Simulation summary

We ran Meep, on r2SCAN on GdMgSn [I4/mmm, no. 139] (gap: HSE06) and found that its mask-induced best-focus difference between two pitches is 14.4 nm and its dense-line contrast of the mask is 92.2 %. We ran an index that was given by hand on PrZrIr [P4/nmm, no. 129] (gap: HSE06) (remark: with an index that was given by hand) and found that its mask-induced best-focus difference between two pitches is 14.2 nm, its film thickness required to reach an optical density of 3 at 193 nm is 69 nm, its dense-line contrast of the mask is 93.8 %, its film refractive index at 193 nm is 0.95 and its 193 nm k value of the film is 1.65. When Hf2FeSi2 [C2/m] (gap: HSE06) is calculated with an index that was given by hand (remark: with an index that was given by hand), the mask-induced best-focus difference between two pitches is 14.1 nm, the film thickness required to reach an optical density of 3 at 193 nm is 54 nm, the dense-line contrast of the mask is 92.6 %, the film refractive index at 193 nm is 0.95 and the 193 nm k value of the film is 2.10. We ran Meep, on r2SCAN+D4 on hexagonal Sb<sub>2</sub>Te [P-3m1, no. 164] (gap: HSE06) and found that its mask-induced best-focus difference between two pitches is 13.1 nm and its dense-line contrast of the mask is 94.9 %. When Au2HgGa2 [P63/mmc] (gap: HSE06) is calculated with an index that was given by hand (remark: with an index that was given by hand), the mask-induced best-focus difference between two pitches is 13.3 nm, the film thickness required to reach an optical density of 3 at 193 nm is 77 nm, the dense-line contrast of the mask is 94.6 %, the film refractive index at 193 nm is 1.02 and the 193 nm k value of the film is 1.47. When zinc-blende GaBi (gap: HSE06) is calculated with Meep, on r2SCAN+rVV10, the mask-induced best-focus difference between two pitches is 16.3 nm and the dense-line contrast of the mask is 92.5 %. We ran Meep, on PBEsol on ordered Zr<sub>0.25</sub>Ti<sub>0.75</sub>N [Cmmm, no. 65] (gap: HSE06) and found that its mask-induced best-focus difference between two pitches is 5.5 nm and its dense-line contrast of the mask is 98.1 %. We ran Meep, on r2SCAN on NiGa<sub>2</sub>Se<sub>4</sub> [P-3m1, no. 164] (gap: own) and found that its mask-induced best-focus difference between two pitches is 5.8 nm and its dense-line contrast of the mask is 97.2 %. We ran Meep, on r2SCAN on B2 RuAl [Pm-3m, no. 221] (gap: HSE06) and found that its mask-induced best-focus difference between two pitches is 15.7 nm and its dense-line contrast of the mask is 99.9 %.